O$_{5}$SiTiZn (space group Cc), cadmium dopant on a zinc site, substituted fraction x = 1/4 | DD-r2SCANH | computed maximum gap around the Fermi energy: 5.829 eV | computed gap between the highest occupied and lowest unoccupied levels: 5.829 eV
LuH2Br, sheet | HSE06 | computed maximum gap around the Fermi energy: 2.459 eV | computed gap between the highest occupied and lowest unoccupied levels: 2.459 eV